* monoclinic HfO2 [P21/c], Lu on Hf's site next to Nb on Hf's site, charge +1, spin 1/2, about C1 symmetry, nucleus: Hf with 7 O at 2.03 to 2.29 Å, 2.14 Å from the atom with the most spin: PBEsol on HSE06 geometries Voronoi spin population of the atom -0.010 electrons
* ordered Hf₀.₅Zr₀.₅O₂ [Pc], complex formed by Si incorporated on the Hf sublattice and an O vacancy defect, polar orthorhombic phase, Hf and Zr in alternate (001) planes, charge -1, spin 1/2, on the O site with 2 Hf and 1 Zr at a mean 2.11 Å, about C1 symmetry, nucleus: Hf with 6 O at 2.01 to 2.28 Å, 3.29 Å from the atom with the most spin: DD-PBE0 on HSE06 geometries Voronoi spin population of the atom 0.061 electrons
* 4H-silicon carbide [P6₃mc], Ca incorporated on the Si sublattice, 4H polytype, charge +1, spin 3/2, on the quasi-cubic site of Si, about Cs symmetry, nucleus: Si with 4 C at 1.86 to 1.89 Å, 1.86 Å from the atom with the most spin, mean of 6 alike: hybrid DFT (HSE06) (remark: a state with opposed spins is lower; the ground state is unsure) Voronoi spin population of the atom 0.002 electrons, atomic s spin population ρ_s (PAW sphere) -0.003 electrons, spin-up minus spin-down p occupation in the atom's PAW sphere -0.008 electrons, N_d↑ − N_d↓ in the atom's PAW sphere 0.009 electrons
* monoclinic ZrO2 [P21/c], La on Zr's site next to Y on Zr's site, charge -1, spin 1/2, about C1 symmetry, nucleus: Y with 7 O at 2.16 to 2.48 Å, part of the defect, 2.17 Å from the atom with the most spin: PBEsol on HSE06 geometries (remark: this charge is never the stable one) Voronoi spin population of the atom -0.005 electrons
* silicon (Si), complex formed by Au on a lattice site and S on a lattice site, charge 0, spin 1/2, about Cs symmetry, nucleus: Si with 4 Si at 2.36 to 2.37 Å, 5.91 Å from the atom with the most spin, mean of 2 alike: PBEsol on HSE06 geometries Voronoi spin population of the atom 0.033 electrons
* wurtzite AlN [P63mc], Ge on Al's site next to a vacancy of Al, charge +1, spin 3/2, about Cs symmetry, nucleus: Al with 4 N at 1.87 to 1.88 Å, 1.88 Å from the atom with the most spin, mean of 2 alike: PBEsol on HSE06 geometries Voronoi spin population of the atom 0.003 electrons
* zircon-type hafnium silicate, complex formed by P incorporated on the Si sublattice and P incorporated on the Si sublattice, charge +1, spin 1/2, about C1 symmetry, nucleus: Hf with 8 O at 2.10 to 2.37 Å, 3.52 Å from the atom with the most spin: r²SCAN on HSE06 geometries (remark: this charge is never the stable one) Voronoi spin population of the atom 0.011 electrons
* zinc-blende GaAs [F-43m], N on As's site next to Sn on Ga's site, charge 0, spin 1/2, about C3v symmetry, nucleus: Ga with 4 As at 2.45 to 2.46 Å, 6.47 Å from the atom with the most spin, mean of 3 alike: r²SCAN on HSE06 geometries (remark: a mean over unlike nuclei or directions) Voronoi spin population of the atom 0.020 electrons
* indium phosphide (InP), complex formed by Sn incorporated on the In sublattice and a P vacancy defect, charge +1, spin 1/2, about Cs symmetry, nucleus: P with 3 In at 2.57 Å and 1 Sn at 2.61 Å, 4.83 Å from the atom with the most spin: hybrid DFT (HSE06) (remark: this charge is never the stable one) Voronoi spin population of the atom 0.029 electrons, atomic s spin population ρ_s (PAW sphere) 0.004 electrons, spin-up minus spin-down p occupation in the atom's PAW sphere 0.013 electrons